Crystal  Symmetry  System  Theory  Remark  Result
Mg5ZnO6  Cmmm  (010) surface, 6.3 Å film  r2SCAN meta-GGA  -  mean nearest-neighbour distance 2.091 Å; vertical distance between the film's topmost and bottommost nuclei 4.355 Å; minimum interatomic distance 2.078 Å
CaPd2Ge2  I4/mmm  (100) surface, 8.5 Å film  r2SCAN meta-GGA  -  mean nearest-neighbour distance 2.584 Å; vertical distance between the film's topmost and bottommost nuclei 6.826 Å; minimum interatomic distance 2.446 Å
anti-NiAs-type NbN  -  (10$\bar{1}$0) slab, 10.3 Å film  DFT (PBEsol)  -  mean nearest-neighbour distance 2.150 Å; vertical distance between the film's topmost and bottommost nuclei 9.011 Å; minimum interatomic distance 2.115 Å
tetragonal GaAl$_{2}$PAs$_{2}$  I$\bar{4}$m2  (100) slab, 4.0 Å film  DFT (PBE)  -  mean nearest-neighbour distance 2.370 Å; vertical distance between the film's topmost and bottommost nuclei 3.080 Å; minimum interatomic distance 2.298 Å
anti-CdI2-type Ti2O  P-3m1  (10-10) surface, 15.3 Å film  DFT (PBEsol)  -  mean nearest-neighbour distance 2.072 Å; vertical distance between the film's topmost and bottommost nuclei 14.07 Å; minimum interatomic distance 1.979 Å
TaWN2  Cm  (010) surface, 4.5 Å film  DFT (PBEsol)  -  mean nearest-neighbour distance 1.965 Å; vertical distance between the film's topmost and bottommost nuclei 3.630 Å; minimum interatomic distance 1.901 Å
tetragonal TiCoNiAl  P4mm  (110) slab, 6.2 Å film  DFT (PBEsol)  -  mean nearest-neighbour distance 2.425 Å; vertical distance between the film's topmost and bottommost nuclei 4.310 Å; minimum interatomic distance 2.336 Å
orthorhombic CrB$_{4}$  Immm  (110) slab, 9.7 Å film  DFT (PBEsol)  doubtful  mean nearest-neighbour distance 1.775 Å; vertical distance between the film's topmost and bottommost nuclei 8.000 Å; minimum interatomic distance 1.641 Å
rock-salt NaF  Fm-3m  (001) surface, 11.6 Å film  DFT (PBEsol)  -  mean nearest-neighbour distance 2.311 Å; vertical distance between the film's topmost and bottommost nuclei 9.280 Å; minimum interatomic distance 2.303 Å
orthorhombic CoNiB$_{2}$  Pmn2$_{1}$  (100) slab, 7.4 Å film  DFT (PBEsol)  -  mean nearest-neighbour distance 1.920 Å; vertical distance between the film's topmost and bottommost nuclei 5.886 Å; minimum interatomic distance 1.773 Å
orthorhombic Sc$_{2}$In$_{2}$AlN$_{5}$  Imm2  (010) slab, 9.1 Å film  DFT (PBE)  -  mean nearest-neighbour distance 2.179 Å; vertical distance between the film's topmost and bottommost nuclei 7.001 Å; minimum interatomic distance 2.028 Å
trigonal Cd$_{2}$AsCl  P3m1  (11$\bar{2}$0) slab, 6.6 Å film  DFT (PBEsol)  -  mean nearest-neighbour distance 2.552 Å; vertical distance between the film's topmost and bottommost nuclei 5.098 Å; minimum interatomic distance 2.503 Å
Hf3N2  R3m  (11-20) surface, 9.6 Å film  DFT (PBE)  -  mean nearest-neighbour distance 2.153 Å; vertical distance between the film's topmost and bottommost nuclei 8.029 Å; minimum interatomic distance 2.019 Å
CuAl2-type CrSb$_{2}$  -  (101) slab, 8.6 Å film  DFT (PBE)  -  mean nearest-neighbour distance 2.749 Å; vertical distance between the film's topmost and bottommost nuclei 7.073 Å; minimum interatomic distance 2.717 Å
trigonal Fe$_{2}$Ni  P$\bar{3}$m1  (10$\bar{1}$1) slab, 9.9 Å film  DFT (PBEsol)  -  mean nearest-neighbour distance 2.384 Å; vertical distance between the film's topmost and bottommost nuclei 7.963 Å; minimum interatomic distance 2.366 Å
tetragonal La$_{3}$PTe$_{2}$  I4/mmm  (110) slab, 12.7 Å film  DFT (PBEsol)  -  mean nearest-neighbour distance 2.945 Å; vertical distance between the film's topmost and bottommost nuclei 9.851 Å; minimum interatomic distance 2.815 Å
rhombohedral ZrTiC$_{2}$  R$\bar{3}$m  (11$\bar{2}$0) slab, 8.0 Å film  DFT (PBE)  -  mean nearest-neighbour distance 2.157 Å; vertical distance between the film's topmost and bottommost nuclei 6.342 Å; minimum interatomic distance 2.050 Å
orthorhombic PbBr$_{2}$  Pnma  2D sheet, 1 layer  rev-vdW-DF2  -  mean nearest-neighbour distance 3.053 Å; thickness d from the bottommost to the topmost atom 3.411 Å; lattice parameter a 4.386 Å
NaGa$_{4}$  -  (100)-oriented slab, about 8 Å thick, with Si for the outermost Ga  DFT (PBEsol)  -  mean nearest-neighbour distance 2.635 Å; thickness d from the bottommost to the topmost atom 6.450 Å; nearest-neighbour distance from a substitution site to the rest of the slab 2.468 Å
rhombohedral LiYNCl  R3m  (11$\bar{2}$0) slab, 3.5 Å film  DFT (PBE)  -  mean nearest-neighbour distance 2.131 Å; vertical distance between the film's topmost and bottommost nuclei 2.315 Å; minimum interatomic distance 1.991 Å
chalcopyrite MgSiAs$_{2}$  -  (110) slab, 10.5 Å film  DFT (PBEsol)  -  mean nearest-neighbour distance 2.392 Å; vertical distance between the film's topmost and bottommost nuclei 9.348 Å; minimum interatomic distance 2.241 Å
rutile TiO$_{2}$  P4$_{2}$/mnm  (001) slab, 7.4 Å film  DFT (PBE)  -  mean nearest-neighbour distance 1.876 Å; vertical distance between the film's topmost and bottommost nuclei 5.944 Å; minimum interatomic distance 1.806 Å
orthorhombic FeSb$_{2}$  Pnnm  (010) slab, 13.0 Å film  DFT (PBE)  -  mean nearest-neighbour distance 2.564 Å; vertical distance between the film's topmost and bottommost nuclei 11.83 Å; minimum interatomic distance 2.548 Å
rhombohedral AgBiS$_{2}$  R$\bar{3}$m  (11$\bar{2}$0) slab, 6.0 Å film  DFT (PBEsol)  -  mean nearest-neighbour distance 2.635 Å; vertical distance between the film's topmost and bottommost nuclei 4.017 Å; minimum interatomic distance 2.580 Å
trigonal Cd$_{2}$SeTe  P3m1  (11$\bar{2}$0) slab, 6.8 Å film  DFT (PBE)  -  mean nearest-neighbour distance 2.674 Å; vertical distance between the film's topmost and bottommost nuclei 5.056 Å; minimum interatomic distance 2.600 Å
Bi₄SSeTe₄  C2/m  ultrathin sheet, 1 layer  PBE+D3(BJ)  -  mean nearest-neighbour distance 3.028 Å; thickness d from the bottommost to the topmost atom 7.258 Å; lattice parameter a 4.248 Å; cell length b 7.357 Å
monoclinic Ge$_{2}$AsP  Cm  2D sheet, 2 layers  PBE+D3(BJ)  -  mean nearest-neighbour distance 2.392 Å; thickness d from the bottommost to the topmost atom 11.35 Å; mean interlayer distance 6.343 Å
hexagonal RuPt  P$\bar{6}$m2  (11$\bar{2}$0) slab, 5.5 Å film  r2SCAN meta-GGA  -  mean nearest-neighbour distance 2.561 Å; vertical distance between the film's topmost and bottommost nuclei 4.022 Å; minimum interatomic distance 2.504 Å
β-HgS  F$\bar{4}$3m  (110) slab, 12.5 Å film  r2SCAN meta-GGA  -  mean nearest-neighbour distance 2.495 Å; vertical distance between the film's topmost and bottommost nuclei 10.82 Å; minimum interatomic distance 2.493 Å
rhombohedral GaAl$_{3}$P$_{2}$Sb$_{2}$  R3m  (11$\bar{2}$0) slab, 6.2 Å film  DFT (PBE)  -  mean nearest-neighbour distance 2.483 Å; vertical distance between the film's topmost and bottommost nuclei 5.040 Å; minimum interatomic distance 2.338 Å
cubic CdO  Fm$\bar{3}$m  (110) slab, 10.0 Å film  DFT (PBEsol)  -  mean nearest-neighbour distance 2.270 Å; vertical distance between the film's topmost and bottommost nuclei 8.122 Å; minimum interatomic distance 2.242 Å
trigonal CdZnTe$_{2}$  P3m1  (11$\bar{2}$0) slab, 8.8 Å film  r2SCAN meta-GGA  -  mean nearest-neighbour distance 2.656 Å; vertical distance between the film's topmost and bottommost nuclei 7.445 Å; minimum interatomic distance 2.577 Å